First-principles data

interstitial Ir solute atom in organically modified silicate glass (SiCOH) with two methyl groups to every three Si, averaged over the lowest-energy site in each cell
functional: DD-PBE0 on r2SCAN geometries
remark: not checked against measurements; the glass is a bond-switching model; this method may prefer other sites
(2+/+) CTL above the VBM: 2.37 eV

monoclinic hafnium oxide, $\mathrm{Ag_{Hf}}$ center, net spin moment: 1 μB for charge +2, 0 μB for charge +1, metastable defect configuration for charge +1
functional: HSE06
remark: the host itself traps this carrier about as well
(2+/+) CTL above the VBM: 0.24 eV
(2+/+) CTL below the CBM: 5.48 eV

diamond-cubic germanium [Fd$\bar{3}$m], $\mathrm{S_{Ge}}$ center, spin magnetic moments of 0 and 1 μB in charge states +2 and +1, respectively
functional: r2SCAN
remark: this method missed its lab check
(2+/+) CTL above the VBM: 0.03 eV
(2+/+) CTL below the CBM: 0.42 eV
lab value: Ge (Fd-3m): defect level below the conduction band = 280 meV (for S, substitutional double donor, neutral state D0 (0/+)), defect level below the conduction band = 280 meV (for S, double donor, neutral state D0 (0/+), substitutional)

interstitial Mg in organosilicate glass (SiCOH) with CH$_2$ making up a quarter of the inter-silicon bridges, averaged over the lowest-energy site in each cell
functional: r2SCAN+rVV10 on r2SCAN geometries
remark: not checked against measurements; the glass is a bond-switching model
(2+/0) CTL above the VBM: 2.51 eV

hexagonal indium nitride, $\mathrm{O_{i}}$ center
functional: DD-RSH-CAM
remark: an unsure finite-size correction; a charge may not be stable; a lower state may be missing; this method missed its lab check
(2+/+) CTL above the VBM: 0.29 eV
(2+/+) CTL below the CBM: 0.39 eV

4H-SiC [P63mc], Mo on Si's site, in its lowest form at each charge
functional: DD-r2SCAN
remark: not checked against measurements
(+/0) CTL above the VBM: 1.25 eV
pressure coefficient of ε(+1/0) − E$_V$: 10 meV/GPa
pressure coefficient of E$_C$ − ε(+1/0): -7 meV/GPa

rhombohedral YOF [R-3m], B on F's site
functional: DD-RSH-CAM
remark: the host's gap may be too wide
(4+/2+) CTL above the VBM: 5.56 eV
(4+/2+) CTL below the CBM: 2.97 eV
(0/2-) CTL above the VBM: 6.42 eV
(0/2-) CTL below the CBM: 2.10 eV

bixbyite indium oxide, nearest-neighbor $\mathrm{N_{O}}$–$\mathrm{N_{O}}$ pair, charge-state-specific ground-state geometry
functional: DD-r2SCAN
remark: not checked against measurements
(2+/+) CTL above the VBM: 3.03 eV
pressure coefficient of ε(+2/+1) − E$_V$: -21 meV/GPa
pressure coefficient of E$_C$ − ε(+2/+1): 57 meV/GPa

wurtzite AlN [P63mc], interstitial C, net spin 2 μB at charge 0 and 1 μB at charge -1, in a metastable form at charge 0
functional: r2SCAN
remark: the spin is unsure; this method missed its lab check
(0/-) CTL above the VBM: 3.08 eV
(0/-) CTL below the CBM: 1.83 eV

alpha-AlF3 [R-3c], Cl on F's site
functional: G0W0 from r2SCAN + r2SCAN relaxation energies
remark: the host's gap may be too narrow; not converged with the cell's size; not checked against measurements
(+/0) CTL above the VBM: 3.93 eV

Ge substitutional at the In site of freestanding single-layer InSe
functional: rev-vdW-DF2
remark: such values missed their lab check
(+/0) CTL above the VBM: 1.02 eV
(+/0) CTL below the CBM: 0.44 eV
ε(+1/0) − E$_{vac}$: -5.13 eV
(0/-) CTL above the VBM: 1.66 eV
(0/-) CTL below the CBM: -0.20 eV
ε(0/-1) − E$_{vac}$: -4.50 eV

bixbyite yttrium oxide, $\mathrm{N_{O}}$ center
functional: G0W0 from r2SCAN + r2SCAN relaxation energies
remark: the host's gap may be too narrow; not converged with the cell's size; not checked against measurements
(0/-) CTL above the VBM: 2.72 eV

2H-molybdenum diselenide [P6$_3$/mmc], $\mathrm{In_{Mo}}$ center
functional: HSE06
remark: not checked against measurements
(0/-) CTL above the VBM: 0.52 eV
(0/-) CTL below the CBM: 0.89 eV

substitutional defect Ti_Mo in an unsupported 2H-MoTe$_2$ sheet one monolayer thick
functional: rev-vdW-DF2
remark: such values missed their lab check
(-/2-) CTL above the VBM: 1.09 eV
(-/2-) CTL below the CBM: 0.02 eV
ε(-1/-2) − E$_{vac}$: -3.99 eV

t-tellurium, $\mathrm{F_{i}}$ center
functional: DD-RSH-CAM
remark: an unsure finite-size correction; a lower state may be missing; spin-orbit coupling matters here, and is left out; this method missed its lab check
(+/-) CTL above the VBM: 0.29 eV
(+/-) CTL below the CBM: 0.15 eV

ferroelectric lithium tantalate [R3c], $\mathrm{Mo_{i}}$ center
functional: DD-RSH-CAM
remark: a lower state may be missing; less sure for a partly filled d or f shell; an unsure finite-size correction; the guest may have taken a host atom's site; this method missed its lab check
(6+/5+) CTL above the VBM: 2.82 eV
(6+/5+) CTL below the CBM: 3.80 eV

N_O defect in amorphous InGaZnO$_4$ with a low mass density of 5.24 g cm⁻³, at the oxygen site bound to gallium at 1.82 and 1.89 Å and to zinc at 2.03 Å before defect formation
functional: HSE06
remark: a learned potential made the glass; not checked against measurements, and a related check on crystals missed; one site in one model
(+/-) CTL above the VBM: 1.20 eV

vanadium on W's site beside a vacancy of Se in free-standing monolayer 2H-WSe2
functional: dielectric-dependent range-separated hybrid r2SCAN
remark: a charge is only barely stable; such values missed their lab check
(-/2-) CTL above the VBM: 2.55 eV
(-/2-) CTL below the CBM: 0.03 eV
ε(-1/-2) − E$_{vac}$: -3.22 eV

monoclinic zirconia [P2$_1$/c], $\mathrm{Ni_{i}}$ center
functional: r2SCAN with HSE06 band edges
remark: a lower state may be missing; less sure for a partly filled d or f shell; the host's gap may be too narrow
(3+/2+) CTL above the VBM: 0.79 eV
(3+/2+) CTL below the CBM: 4.42 eV
(2+/+) CTL above the VBM: 2.80 eV
(2+/+) CTL below the CBM: 2.41 eV
(+/0) CTL above the VBM: 3.83 eV
(+/0) CTL below the CBM: 1.38 eV

HfZrO4 [Pc], Ge on Hf's site, an ordered alloy, in its lowest form at each charge
functional: HSE06
remark: not checked against measurements
(0/2-) CTL above the VBM: 3.91 eV
pressure coefficient of ε(0/-2) − E$_V$: 33 meV/GPa
pressure coefficient of E$_C$ − ε(0/-2): -22 meV/GPa

sinoite (disilicon dinitride oxide), $\mathrm{Sn_{Si}}$ center, spin magnetic moments of 0 and 1 μB in charge states 0 and -1, respectively
functional: HSE06
remark: one charge is never the lowest (negative U)
(0/-) CTL above the VBM: 5.11 eV
(0/-) CTL below the CBM: 1.49 eV

in-layer Mo interstitial defect in free-standing ML 2H-MoS$_2$
functional: r2SCAN+rVV10 + SOC
remark: the same atoms are lower as another defect; such values missed their lab check
(+/0) CTL above the VBM: 0.20 eV
(+/0) CTL below the CBM: 1.53 eV
ε(+1/0) − E$_{vac}$: -5.92 eV
(0/-) CTL above the VBM: 1.95 eV
(0/-) CTL below the CBM: -0.22 eV
ε(0/-1) − E$_{vac}$: -4.18 eV

amorphous indium gallium zinc oxide (In:Ga:Zn = 1:2:1 in atomic ratio) with interstitial oxygen, peroxide-type site, coordination in charge state 0: O_a (Ga 1.89 Å, Zn 2.09 Å), O_b (Zn 2.03 Å, In 2.16 Å)
functional: r2SCAN
remark: a learned potential made the glass; not checked against measurements, and a related check on crystals missed; one site in one model
(0/2-) CTL above the VBM: 0.75 eV

low quartz (silica), $\mathrm{Fe_{i}}$ center, net spin moment: 3 μB for charge +1, 4 μB for charge 0, metastable defect configuration for charge +1
functional: DD-r2SCAN
(+/0) CTL above the VBM: 7.84 eV
(+/0) CTL below the CBM: 2.75 eV